{"compound": "Ti-substituted 2H-MoS₂ (P63/mmc, 2% of Mo replaced, N_Ti = 3.7×10²⁰ cm⁻³)", "system": "bulk layered host, neutral dopant superlattice, pristine r2SCAN+rVV10 lattice constants, dopant site symmetry -6m2", "method": "r2SCAN+rVV10", "remark": "not checked against measurements", "mean nearest-neighbor distance of Ti [Å]": 2.411, "displacement of Ti from the lattice site [Å]": 0.00, "mean nearest-neighbor distance of the replaced atom in the undoped host [Å]": 2.405}
{"compound": "amorphous multicomponent oxide with In, Ga and Zn cations in a mole ratio of 1:4:1", "system": "O atom (of a hydroxyl; neighbours Ga at 2.03 Å (which has 5 O), In at 2.22 Å (6 O), In at 2.23 Å (5 O); H at 0.963 Å; 0.96 Å from the defect) at interstitial H (charge +1; as a hydroxyl; nearest metals Zn at 2.4 Å, Ga at 2.5 Å, Ga at 2.5 Å, In at 2.7 Å and In at 2.8 Å)", "method": "r²SCAN", "remark": "not checked against measurements; a learned potential made the glass; without the cell's charged background, about 0.2 eV higher per unit of positive charge; with the core hole its sign may differ", "initial-state O 1s binding-energy shift (relative to its element's mean in the defect-free film) [eV]": 1.17, "initial-state O 1s binding-energy shift (relative to the same atom without the defect) [eV]": 1.76}
{"compound": "Ni₂Si (dinickel silicide)", "space_group": "Pnma", "system": "free-standing (100) slab, 0.74 nm thick,, 18-layer slab, Ni-terminated on both sides, outermost Ni–Ni interlayer spacing 0.63 Å before relaxation, transport along [010] at 300 K", "method": "r²SCAN", "remark": "not checked against measurements", "ballistic conductance per width (Fermi level shifted by -0.2 eV) [G₀/nm]": 8.19, "ballistic conductance per width (Fermi level shifted by -0.1 eV) [G₀/nm]": 7.05, "ballistic conductance per width (Fermi level shifted by +0.1 eV) [G₀/nm]": 6.07, "ballistic conductance per width (Fermi level shifted by +0.2 eV) [G₀/nm]": 5.10}
{"compound": "α-cristobalite SiO2(101) with 4.9 single silanols per nm²", "system": "band of the free O-H stretch of weakly hydrogen-bonded OH2 bonded to Y (one mode per cell) at the reacting site after the step Y-O-H* + HfCl4 → Y-O-HfCl3* + HCl (earlier: YCp3 binds at O-H and loses Cp as CpH, then H2O replaces the grafted group's Cp with OH, releasing CpH (twice)), 1.6 nm² cell", "method": "GGA-PBEsol", "remark": "not checked against measurements; another conformer than in r2SCAN+rVV10; one OH had gained or lost an atom beforehand, which the equation doesn't show; the product may have lower forms", "infrared intensity (per cell, field normal to the surface) [km/mol]": 62}
{"compound": "the aqueous cleavage of the Si-Si bond of SiF3-SiH2CH3 (a cluster model of carbon-doped silicon) by HF2⁻", "system": "3 further explicit waters, etchant at 1 mol/L, associative path", "method": "ωB97M-V/SMD//B3LYP-D4", "remark": "this method missed its lab check", "electronic energy of the first transition state relative to the separated reactants (Si-F forms) [kJ/mol]": -38.9, "electronic energy of the first intermediate relative to the separated reactants (adduct) [kJ/mol]": -73.2, "electronic energy of the second transition state relative to the separated reactants (Si-F forms and H transfer) [kJ/mol]": -52.3, "electronic energy of the second intermediate relative to the separated reactants (adduct) [kJ/mol]": -67.9, "electronic energy of the third transition state relative to the separated reactants (Si-Si breaks and 2 H transfers) [kJ/mol]": 8.2, "electronic energy of the product complex relative to the separated reactants [kJ/mol]": -223.8}
{"compound": "wurtzite-structure ZnS with 25% of its cation sites occupied by Cd", "system": "fully relaxed, one Zn₃₆Cd₁₂S₄₈ SQS, uniform switching through the layered hexagonal (P6_3/mmc) structure", "method": "r2SCAN+rVV10", "volume per cation site (at the transition state) [Å³]": 41.12, "c/a ratio (at the transition state)": 1.435, "calculated band gap (at the transition state) [eV]": 1.81}
{"compound": "adsorbed Pd atom (Pd_ad) on free-standing monolayer 1T-SnSe₂", "method": "rev-vdW-DF2", "most stable charge with Fermi level in mid gap [e]": 0.00}
{"compound": "ligand-exchange pathway from WH₂Cl₄ + AlH₃ to WH₃Cl₃ + AlH₂Cl in the gas phase", "method": "ωB97X-D3(BJ)", "W-H distance (new bond in the first product) [Å]": 1.66, "W-H Mayer bond order (new bond in the first product)": 0.89, "Hirshfeld charge on the W in the first product [e]": 0.44, "Al-Cl distance (new bond in the second product) [Å]": 2.10, "Al-Cl Mayer bond order (new bond in the second product)": 1.18, "Hirshfeld charge on the Al in the second product [e]": 0.52}
{"compound": "Cd replacing Al at the 180° (112̄0) DW in wurtzite-phase AlN", "system": "inversion boundary with armchair structure, defects carrying charge -1, one in each 107 Å² of the wall plane", "method": "r2SCAN+rVV10", "shortest bond of Cd (at its best place at the wall) [Å]": 2.16, "Bader charge of Cd (at its best place at the wall) [e]": 0.96, "shortest bond of Cd (in its preferred domain) [Å]": 2.16, "Bader charge of Cd (in its preferred domain) [e]": 0.96}
{"compound": "a-In-Zn-O (cation ratio In:Zn = 1:2)", "system": "O atom (bonded to 1 In and 3 Zn; 2.99 Å from the defect) at an O vacancy (charge 0; the missing O was bonded to 4 Zn; nearest metals Zn at 1.4 Å, Zn at 1.6 Å, Zn at 1.7 Å, Zn at 2.3 Å and Zn at 3.1 Å)", "method": "r²SCAN", "remark": "such values missed their lab check; a learned potential made the glass", "quadrupole coupling C_Q of ¹⁷O [MHz]": 2.02, "field-gradient asymmetry η": 0.27}
{"compound": "a Si vacancy near the interface of SiO2 on relaxed Si0.25Ge0.75(001)", "system": "2.4 Å into the Si0.25Ge0.75 from interface 1, at a site bonded to 2 Ge + 2 Si, Fermi level at the VBM of Si0.25Ge0.75, against Si", "method": "HSE", "remark": "one site in one model; includes a wider rearrangement of the stack; not checked against measurements", "formation energy (charge -1) [eV]": 3.33}
{"compound": "NiSi2", "space_group": "Fm-3m", "system": "Cl at a vacancy of Si near Si on Ni's site", "method": "r2SCAN + defect scattering theory", "remark": "not checked against measurements; the real crystal may never be dilute in its defects", "residual resistivity in the dilute limit [μΩ cm per at.%]": 37.8}
{"compound": "gas-phase dissociation SiF3(hmds)⁻ → SiF3⁻ + hmds", "system": "hmds: bis(trimethylsilyl)amido", "method": "ωB97M-V//ωB97X-D3(BJ)", "remark": "not checked against measurements; the ion is at best metastable; a dipole-bound anion wouldn't show in this basis", "dissociation energy at 0 K [eV]": 2.10}
{"compound": "Nb (niobium)", "space_group": "Im3̄m", "system": "free-standing (110) slab, 0.7 nm thick,, 3-atomic-layer slab, ordered N adsorption on the top side at a coverage of 6.4 × 10¹⁴ atoms/cm²", "method": "r²SCAN", "remark": "not checked against measurements", "adsorption energy per N atom (against ½ N2, negative if bound, without zero-point energy) [eV]": -2.07}
{"compound": "the aqueous cleavage of the Si-N bond of SiF3-NHCH3 (a cluster model of SiCN) by F⁻", "system": "3 further explicit waters, etchant at 1 mol/L, associative path", "method": "ωB97M-V/C-PCM//B3LYP-D4", "remark": "this method missed its lab check", "Gibbs energy of the reactant complex relative to the separated reactants (25 °C) [kJ/mol]": 30.8, "Gibbs energy of the first intermediate relative to the separated reactants (adduct, 25 °C) [kJ/mol]": -30.9, "Gibbs energy of the second intermediate relative to the separated reactants (adduct, 25 °C) [kJ/mol]": 5.6, "Gibbs energy of the third intermediate relative to the separated reactants (adduct, 25 °C) [kJ/mol]": -80.9, "Gibbs energy of the fourth transition state relative to the separated reactants (Si-N breaks, 25 °C) [kJ/mol]": -40.6, "Gibbs energy of the product complex relative to the separated reactants (25 °C) [kJ/mol]": -78.9}
{"compound": "Ge(110), with one H on each top Ge atom", "system": "etch step (*Ge)(*GeH)GeH2 + H(g) → (*GeH)GeH3 + *Ge• (H• breaking the Ge-Ge back bond; once the site has reacted with 1 H2), 1.36 nm² cell", "method": "r2SCAN+rVV10", "length of the new Ge-H bond in the product [Å]": 1.52}
{"compound": "bare m-ZrO₂(1̄11) surface", "system": "Cl atom (bonded to Si, and to Zr of the surface; one of 2 alike) of intact adsorbed SiCl4, areal coverage of 0.75 per square nanometer", "method": "r2SCAN ΔSCF on r2SCAN+rVV10 geometries", "remark": "not checked against measurements; at best metastable, as a reacted form is lower", "core-level Cl 2p3/2 binding-energy shift (relative to Cl bonded to Si in gaseous SiCl4) [eV]": -2.44, "initial-state part of the Cl 2p3/2 shift (relative to Cl bonded to Si in gaseous SiCl4) [eV]": -0.81, "final-state (screening) part of the Cl 2p3/2 shift (relative to Cl bonded to Si in gaseous SiCl4) [eV]": -1.63}
{"compound": "amorphous In-Zn oxide (In:Zn = 1:5)", "system": "O atom (bonded to 1 In and 3 Zn; 1.71 Å from the defect) at interstitial H (charge +1; as a hydroxyl; nearest metals Zn at 2.4 Å, Zn at 2.4 Å, Zn at 2.5 Å, In at 2.7 Å and Zn at 2.7 Å)", "method": "HSE06 on r2SCAN geometries", "remark": "such values missed their lab check; a learned potential made the glass", "quadrupole coupling C_Q of ¹⁷O [MHz]": -2.88}
{"compound": "MoF₆* → MoF₅* + F* on Mo(110) precovered with 14.3 Al/nm²", "system": "in-plane cell area 1.12 nm²", "method": "harmonic transition-state theory on rev-vdW-DF2", "remark": "this method missed its lab check on clean surfaces' barriers; the saddle is mainly another motion than the bond's breaking; may be too fast, as any rise to the separated fragments isn't counted", "log10 of the reaction probability per collision from the gas (300 °C)": 0.0}
{"compound": "bond cleavage in NH₃* to yield NH₂* and H* on Ir(211) with an acetylacetonate adlayer of 1.6 ligands nm⁻²", "system": "1.82 nm² cell, acac: acetylacetonate", "method": "optB88-vdW//rev-vdW-DF2", "remark": "the same calculation in rev-vdW-DF2 missed its lab check on clean surfaces' barriers; the layer has a lower arrangement that the search missed; counts from the reactant's rearranged layer; the search may have missed a lower arrangement of the layer", "reverse activation barrier from the separately adsorbed products [eV]": 1.58}
{"compound": "corundum (alumina)", "system": "substitutional Co on the Al site, charge -2, spin 1, about C3 symmetry, nucleus: Al with 6 O at 1.78 to 2.00 Å, 3.56 Å from the atom with the most spin, mean of 3 alike", "method": "HSE", "quadrupole coupling eQVzz/h of ²⁷Al [MHz]": -5.91, "field-gradient asymmetry η": 0.43, "net spin on the atom (in its Voronoi cell) [electrons]": 0.001}
{"compound": "TiN(001)–amorphous HfO₂–TiN(001) junction", "system": "Hf atom (bonded to 2 N at 2.01 to 2.15 Å and 4 O at 2.08 to 2.25 Å; bonded to the added N; 2.2 Å into the amorphous HfO2 from the electrode's outer plane) at N on O's site (2.4 Å into the amorphous HfO2 from the electrode's outer plane) in a stack", "method": "PBEsol ΔSCF on r2SCAN geometries", "remark": "atoms' shifts narrowly missed their lab check; one small model of the interface; the stack has a lower, rebuilt form; includes a wider rearrangement of the stack; a final state screened by an electron from the metal, up to 1 eV under the poorly screened one; the oxide's binding energies are probably too high", "difference of the Hf 4f binding energy from that of gaseous HfF4 (the solid's counted from the Fermi level, and the gas's from the vacuum level) [eV]": -9.56}
{"compound": "wurtzite gallium nitride", "space_group": "P6₃mc", "system": "Ca-P pair (Ca_Ga–P_N), net magnetization 1 μB (q = +2), 0 μB (q = +1), metastable geometry for q = +2", "method": "HISS", "remark": "it has rearranged away from the named sites; one charge is never the lowest (negative U); from an extrapolated curve; such barriers missed their lab check, and real ones can be far lower", "classical capture barrier from the configuration-coordinate curves (electron capture at charge +2) [eV]": 2.19}
{"compound": "oxidative attack of aqueous H₂O₂, together with HCl, on the Si–Ge bond of the SiGe model cluster Si(OH)₃-GeH₃", "system": "3 extra explicit H2O, preassociated etchant at 1 mol/L, multistep oxidation", "method": "PBE0-D3(BJ)/SMD//B3LYP-D4", "remark": "this method missed its lab check; the change with temperature is unreliable; ωB97M-V's barriers for Ge and SiGe are far above those from measured etch rates", "log10 of the Eyring rate per bond in s⁻¹ (80 °C, 1 mol/L of preassociated etchant)": 0.0}
{"compound": "B- and P-doped silica glass with B:P:Si = 3:2:14 (simulated as Si₂₈B₆P₄O₇₅)", "system": "reaction Si-O + HBr → Si-Br + H-O of one molecule with one Si-O bond, attack at the Si of one SiO4 unit, 1.63 Å bond taken as typical, leaving O shared by 2 Si with a bridging angle of 141°", "method": "transition-state theory on r2SCAN+rVV10", "remark": "not checked against measurements; the glass is a bond-switching model; may be several orders of magnitude too high; no tunnelling or back reaction", "log10 of the rate constant in s⁻¹ (once the molecule is beside the bond, 25 °C)": -18.9, "log10 of the rate per bond in s⁻¹ (in equilibrium with the gas at 1 bar, 25 °C)": -25.9}
{"compound": "antipolar orthorhombic (Pbca) HfO2 with Y on 12.5% of the cation sites and compensating vacancies on 3.12% of the O sites", "system": "clamped to the polar phase's (111) plane at -2% biaxial strain, in its own lowest orientation, one quasi-random Hf28Y4O62 cell", "method": "HSE06 on r2SCAN+rVV10 geometries", "remark": "not checked against measurements", "highest filled level relative to the polar Pca21 film's (aligned at the anions) [eV]": -0.07, "lowest empty level relative to the polar Pca21 film's (aligned at the anions) [eV]": 0.11}
{"compound": "a-In-Ga-O (cation ratio In:Ga = 1:5)", "system": "O atom (bonded to 1 In and 2 Ga at 1.81 to 2.57 Å), melt-quench model no. 3, without defects", "method": "LAK on r2SCAN geometries", "remark": "such values missed their lab check; a learned potential made the glass; the sign means little, as η is near 1", "quadrupole coupling C_Q of ¹⁷O [MHz]": 4.48}
{"compound": "the reaction Si3H8* + Cl* → SiH3SiH2SiH2* + HCl* on Ni/Si-terminated NiSi(010) (axes b < a < c)", "method": "RPBE//rev-vdW-DF2", "remark": "not checked against measurements; an adsorbate has partly split", "reaction energy (each species adsorbed separately) [eV]": 0.60}
{"compound": "H-terminated Si(100)-(2×1) (one H per dimer atom)", "system": "band of the symmetric B-Cl stretch of Cl bonded to B (mixed with the Si-B stretch of B bonded to two Cl and Si; motion of the slab's own bonds; the lower in wavenumber of 2 such; one mode per cell) at the reacting site after the step Si-H* + BCl3 → Si-BCl2* + HCl, in-plane cell area of 1.2 nm²", "method": "GGA-PBEsol", "remark": "the product may have lower forms; less sure, as it couples to atoms that were held", "harmonic wavenumber [cm-1]": 436}
{"compound": "initially clean Cu(111) with 9.1 O atoms added per nm²", "system": "recoil ejection of Cu from the surface, Cu given 7.825 eV along the outward surface normal, 6 Cu-Cu and 2 Cu-O bonds to the rest of the surface, Δz = 0.75 Å below the highest atom, 0.66 nm² cell, 0 K, single run", "method": "r2SCAN molecular dynamics", "remark": "may be off, as the trajectory didn't conserve energy well", "gain in potential energy (at 10.52 fs) [eV]": 0.73, "gain in potential energy (at 22.64 fs) [eV]": 1.74, "gain in potential energy (at 36.05 fs) [eV]": 3.02, "gain in potential energy (at 48.67 fs) [eV]": 3.97, "gain in potential energy (at 66.07 fs) [eV]": 4.67, "gain in potential energy (at 87.07 fs) [eV]": 5.41}
{"compound": "amorphous In-Ga oxide (In:Ga = 1:2)", "system": "O atom (bonded to 1 In and 2 Ga; 3.29 Å from the defect) at interstitial H (charge -1; as a hydroxyl; nearest metals Ga at 2.3 Å, Ga at 2.4 Å, Ga at 2.6 Å, Ga at 3.0 Å and In at 3.3 Å)", "method": "r²SCAN", "remark": "not checked against measurements; a learned potential made the glass; metals trap two of the electrons, and in HSE06 such forms are almost never as stable as charge +1; without the cell's charged background, about 0.2 eV higher per unit of positive charge; with the core hole its sign may differ", "initial-state O 1s binding-energy shift (relative to its element's mean in the defect-free film) [eV]": 0.09, "initial-state O 1s binding-energy shift (relative to the same atom without the defect) [eV]": 0.07}
{"compound": "amorphous multicomponent oxide with In, Ga and Zn cations in a mole ratio of 1:3:2", "system": "O atom (bonded to 2 Ga and 1 Zn; 3.72 Å from the defect) at interstitial H (charge +1; as a hydroxyl; nearest metals Ga at 2.4 Å, Zn at 2.6 Å, In at 3.0 Å, Ga at 3.1 Å and Zn at 3.3 Å)", "method": "LAK on r2SCAN geometries", "remark": "such values missed their lab check; a learned potential made the glass", "quadrupole coupling C_Q of ¹⁷O [MHz]": 3.64}